Calculated properties

Compound & Symmetry & Case & Theory & Remark & Result \\
\hline
amorphous In-Ga-Zn oxide (In:Ga:Zn = 1:4:1) & - & O atom (bonded to 2 In, 1 Ga and 1 Zn at 1.85 to 2.15 Å), defect-free, quenched sample 3 & HSE06 on r²SCAN geometries & such values missed their lab check; a learned potential made the glass & quadrupole coupling C_Q of ¹⁷O -1.80 MHz \\
Os & P6$_{3}$/mmc, #194 & freestanding 0.65-nm-thick (0001)-oriented thin film, 3 atomic layers thick, top surface covered by an ordered chlorine overlayer at 7.7 atoms nm⁻², T = 300 K, current ∥ [11$\bar{2}$0] & r2SCAN & not checked against measurements; the adsorbed atoms are so close that they probably repel and overlap & ballistic conductance per width (Fermi level shifted by -0.2 eV) 9.30 G₀/nm; ballistic conductance per width (Fermi level shifted by -0.1 eV) 9.01 G₀/nm; ballistic conductance per width (Fermi level shifted by +0.1 eV) 9.27 G₀/nm; ballistic conductance per width (Fermi level shifted by +0.2 eV) 9.53 G₀/nm \\
amorphous indium gallium zinc oxide with an atomic ratio of In:Ga:Zn = 3:2:1 & - & O atom (bonded to 3 In and 1 Ga; 3.55 Å from the defect) at interstitial H (charge -1; as a hydroxyl; nearest metals In at 2.6 Å, Zn at 2.6 Å, In at 2.7 Å, Ga at 2.8 Å and Ga at 3.0 Å) & HSE06 on r²SCAN geometries & such values missed their lab check; a learned potential made the glass; it may ionize in a larger cell; metals trap two of the electrons, and in HSE06 such forms are almost never as stable as charge +1 & quadrupole coupling C_Q of ¹⁷O 1.66 MHz \\
clean Co(0001) & - & Cl atom (in Cl4W; bonded to W) of the adsorbed product of the step WCl5 → WCl4* + Cl*, adsorption density 1.19 nm⁻² & r²SCAN on r²SCAN+rVV10 geometries & the program warned about the relaxation's electronic state; the product may have lower forms & Bader charge of Cl (ground state) -0.52 e; Bader charge of Cl (with the core hole, counting its charge) 0.02 e; adsorbate's gain of Bader electrons with the core hole (which overstates the charge transfer) 0.79 \\
gaseous Ge(Me-amd)2 & - & name: bis(N,N'-dimethylacetamidinato)germanium & binary-encounter-Bethe (BEB) theory on Hartree-Fock orbitals with an ωB97M-V threshold & not checked against measurements & electron-impact ionization rate coefficient (Maxwellian electrons, kT = 2 eV) 1.6e-15 m³/s; electron-impact ionization rate coefficient (Maxwellian electrons, kT = 3 eV) 9.3e-15 m³/s; electron-impact ionization rate coefficient (Maxwellian electrons, kT = 5 eV) 4.9e-14 m³/s; electron-impact ionization rate coefficient (Maxwellian electrons, kT = 10 eV) 2.3e-13 m³/s \\
HfC & Fm-3m & dissolved Ga, rich limits set by the pure elements or spontaneous vacancies, ignoring other compounds & optB86b-vdW on r²SCAN geometries & the same calculation in r2SCAN missed its lab check & equilibrium activation energy of diffusion by C vacancies, from its most stable site (Hf-rich) 3.22 eV; equilibrium activation energy of diffusion by C vacancies, from its most stable site (C-rich) 4.65 eV \\
precursor complex for gas-phase protolysis, WO$_{2}$Cl$_{2}$ + CH$_{3}$CH(CH$_{3}$)OH → WO$_{2}$(CH$_{3}$CH(CH$_{3}$)O)Cl + HCl & - & calculated as a singlet & ωB97X-D3(BJ) & - & H-Cl distance (bond that the reaction forms) 2.41 Å; H-Cl Mayer bond order (bond that the reaction forms) 0.04 \\
c-BN & - & Fe dopant on a B site ($\mathrm{Fe_{B}}$), spin-polarized, total moment 5 μB at charge state 0 and 4 μB at charge state -1 & r2SCAN & such values missed their lab check & emission width at 0 K (electron capture at charge 0) 0.54 eV; emission width at 0 K (hole capture at charge -1) 0.53 eV \\
Al2SbAs & P-4m2 & Te on As's site, an ordered alloy, in the growth that favours it most, with chemical potentials relative to the elements of -0.88 eV for Te and -1.22 eV for As & r²SCAN+rVV10 with HSE06 band edges & not checked against measurements & formation energy with Fermi level at valence band top (charge +1) -0.76 eV; formation energy with Fermi level in mid gap -0.09 eV \\
bare, unpassivated (100) TiN & - & C atom (in C4H12NSi; bonded to 2 H, N and C; one of 2 alike) of the adsorbed product of the step SiH2(NEt2)2 → SiH2(NEt2)* + NEt2*, adsorption density 0.86 nm⁻² & r²SCAN on r²SCAN+rVV10 geometries & the program warned about the relaxation's electronic state; the product may have lower forms & Bader charge of C (ground state) 0.35 e; range of the initial-state C 1s shifts over the like atoms (highest less lowest) 0.18 eV \\
gaseous AlCl(NMe2)2 & - & name: chlorobis(dimethylamido)aluminium & binary-encounter-Bethe (BEB) theory on G0W0 levels//ωB97X-D3(BJ) & not checked against measurements & electron-impact ionization rate coefficient (Maxwellian electrons, kT = 2 eV) 6.8e-16 m³/s; electron-impact ionization rate coefficient (Maxwellian electrons, kT = 3 eV) 5.1e-15 m³/s; electron-impact ionization rate coefficient (Maxwellian electrons, kT = 5 eV) 3.2e-14 m³/s; electron-impact ionization rate coefficient (Maxwellian electrons, kT = 10 eV) 1.6e-13 m³/s \\
CH$_{3}$* → CH$_{2}$* + H* step on Al-terminated D0₂₃-ZrAl$_{3}$(110) & - & - & harmonic transition-state theory on rev-vdW-DF2 & this method missed its lab check on barriers & log10 of the forward rate constant in s⁻¹ (200 °C) -0.1; log10 of the forward rate constant in s⁻¹ (300 °C) 2.0; log10 of the forward rate constant in s⁻¹ (400 °C) 3.5; log10 of the backward rate constant in s⁻¹ (300 °C, per site at unit coverages) 0.6 \\
clean W(110) & - & Cl atom (in ClSi; bonded to Si) of reacted SiCl2 (split into ClSi (on W) and Cl (on W)), adsorption density 0.88 nm⁻² & RPBE ΔSCF on r²SCAN+rVV10 geometries & not checked against measurements; other products may be lower & core-level Cl 2p3/2 binding-energy shift (relative to Cl bonded to Si in gaseous SiCl2, after adding the adsorbate-free surface's work function) -2.39 eV \\
gaseous Fe(iPr-amd)2⁺ & - & sextet, cation of: bis(N,N'-diisopropylacetamidinato)iron & PBE0-D3(BJ)//ωB97X-D3(BJ) & - & electronic energy of the quartet relative to the sextet 0.34 eV \\
monoclinic ZrO$_{2}$ & - & C–Al defect pair ($\mathrm{C_{O}}$–$\mathrm{Al_{Zr}}$), charge state 0, total spin 1/2, O site with CN = 3 (avg. O–Zr 2.09 Å), point group ≈ C1 & PBEsol on HSE06 geometries & this charge is never the stable one & net spin on all the Al atoms 0.01 electrons; net spin on all the C atoms 0.66 electrons; net spin on all the O atoms 0.24 electrons; net spin on all the Zr atoms 0.09 electrons \\
OH-terminated α-cristobalite SiO$_{2}$(101) with 4.9 OH nm⁻² as single silanols & - & reaction In-O-H* + GaMe3 → In-O-GaMe2* + CH4 (next cycle's ligand exchange; following O-H* + InMe3 → O-InMe2* + CH4 and then O-InMe2* + H2O → O-InMe(OH)* + CH4 and then O-InMe(OH)* + H2O → O-In(OH)2* + CH4; the grafted In is bonded to one O and one OH of the surface), lateral cell size 1.63 nm² & HSE06-D3(BJ)//r²SCAN+rVV10 with a ωB97M-V cluster correction & not checked against measurements; the starting surface has a lower form & adsorption energy before reaction (negative if bound) -0.99 eV; reaction energy (from the separated reactants to the separated products) -1.28 eV; reaction energy (from the separated reactants to the adsorbed products, before desorption) -1.48 eV; desorption energy of the gaseous product 0.20 eV \\
MgSiO$_{3}$ (amorphous) & - & one N2 molecule & PBE0-D3(BJ) on r²SCAN+rVV10 geometries & not checked against measurements; a learned potential made the glass; in some cells a lower path may be missing, or the top is approximate, as no saddle converged, or counted from a lower form of the glass, or one of the path's saddles is unconfirmed, so the barrier may be too low & barrier to permeation (highest point of the easiest path through the glass, relative to the free gas, median over 5 cells) 3.13 eV; barrier to diffusion (highest point of the easiest path through the glass, relative to the lowest site, median over 5 cells) 3.24 eV \\
amorphous indium gallium zinc oxide with an atomic ratio of In:Ga:Zn = 1:2:1 & - & In atom (bonded to 5 O and 1 H; to 5 O without the defect; 2.00 Å from the defect) at an O vacancy holding one H (charge +1; as H on metal; the missing O was bonded to 1 In and 2 Ga; nearest metals Ga at 1.9 Å, In at 2.1 Å, Ga at 2.4 Å, Zn at 2.8 Å and In at 3.6 Å) & HSE06 on r²SCAN geometries & such values missed their lab check, which had only other elements; a learned potential made the glass & quadrupole coupling C_Q of ¹¹⁵In -336 MHz \\
wurtzite ZnO & - & P dopant on an O site ($\mathrm{P_{O}}$), spin-polarized, total moment 1 μB at charge state +4 and 0 μB at charge state +3 & DD-r²SCAN & it has rearranged away from the named sites; one charge is never the lowest (negative U); the same atoms are lower as another defect; an unsure charge correction; such values missed their lab check & relaxation energy (charge +4, from the geometry of charge +3) 1.16 eV; relaxation energy (charge +3, from the geometry of charge +4) 1.17 eV \\
amorphous In-Ga mixed oxide with a molar In-to-Ga ratio of 1:2 & - & O atom (bonded to 2 In and 1 Ga; to 2 In and 2 Ga without the defect; 2.19 Å from the defect) at an O vacancy (charge +2; the missing O was bonded to 1 In and 2 Ga; nearest metals Ga at 2.0 Å, Ga at 2.1 Å, In at 2.2 Å, Ga at 3.3 Å and Ga at 3.5 Å) & r2SCAN & not checked against measurements; a learned potential made the glass; without the cell's charged background, about 0.2 eV higher per unit of positive charge; with the core hole its sign may differ & initial-state O 1s binding-energy shift (relative to its element's mean in the defect-free film) 0.75 eV; initial-state O 1s binding-energy shift (relative to the same atom without the defect) 0.84 eV \\
Ni2Al3 & P-3m1 & randomly placed F atoms on Ni sites, 6.0 per 100 lattice sites, or 15% of the Ni sites & r²SCAN on PBEsol geometries & many defects may have changed form on relaxing & rough share of the projected density of states at the Fermi level (on Al) 19 %; rough share of the projected density of states at the Fermi level (on Ni) 80 %; rough share of the projected density of states at the Fermi level (on F) 1 % \\
gas-phase reaction InH2(SiH3) → InH2 + SiH3 & - & - & a collision-limit estimate on CCSD(T)//PBE0-D3(BJ) & not checked against measurements & log10 of an upper bound on the high-pressure rate constant in s⁻¹ (200 °C) -11.8; log10 of an upper bound on the high-pressure rate constant in s⁻¹ (300 °C) -6.8; log10 of an upper bound on the high-pressure rate constant in s⁻¹ (400 °C) -3.3 \\
amorphous In-Zn mixed oxide with a molar In-to-Zn ratio of 2:1 & - & In atom (bonded to 6 O; 3.76 Å from the defect) at an O vacancy (charge 0; the missing O was bonded to 3 In; nearest metals In at 1.7 Å, In at 2.3 Å, In at 2.5 Å, In at 3.0 Å and In at 3.2 Å) & r2SCAN & not checked against measurements; a learned potential made the glass; the structure isn't a minimum in HSE06; with the core hole its sign may differ & initial-state In 1s binding-energy shift (relative to its element's mean in the defect-free film) -0.37 eV; initial-state In 1s binding-energy shift (relative to the same atom without the defect) -0.16 eV \\
the gas-phase silylation SiBr4 + Si2Cl6 → SiBr3SiCl3 + SiBrCl3 & - & - & ωB97X-D3(BJ) & - & reaction entropy at 298 K and 1 bar 13.3 J/(mol K); zero-point contribution to the reaction enthalpy 0.2 kJ/mol \\